Simulation summary

- complex of added bromine and a trivalent silicon center (back-bonded to three O) near the interface in SiO$_{2}$-covered polar-face 4H-SiC, 4.6 Å into the amorphous SiO2 from interface 1, the Si face, (0001), of 4H-SiC against SiO2: HISS (remark: one site in one model; the site was built around H, so may be tight; a lower structure may be missing; not checked against measurements) energy gain on capture of a free Br atom (positive if bound) without change of the charge state 0 3.85 eV, E$_{bind}$ relative to an isolated Br atom (Fermi energy at the 4H-SiC VBM, positive for exothermic binding) 1.44 eV, energy released on binding a free Br atom with the Fermi level in the middle of the 4H-SiC band gap 3.28 eV, bromine binding energy referenced to the isolated atom in the n-type limit (Fermi energy at the CBM of 4H-SiC, positive if favorable) 3.80 eV